First-principles data

compound  symmetry  observed  functional  bulk modulus [GPa]
monoclinic lanthanum nickel boride (La2Ni5B4)  C2/m  -  r2SCAN  147
cubic BiAgCs2Br6  -  bulk modulus = 27.3 GPa  r2SCAN  25